Simulation summary

With rev-vdW-DF2, we obtain for the reaction NiH(tmeda)Cl* → Ni(tmeda)Cl* + H* on Al-terminated NiAl(100) (tmeda: tetramethylethylenediamine) a Ni-H distance in the transition state (breaking bond) of 2.93 Å, a magnitude of the transition state's imaginary frequency (rigid slab) of 443 cm-1, a net Bader charge on the adsorbate in the transition state of -2.52 e and a zero-point correction to the forward barrier of -0.07 eV.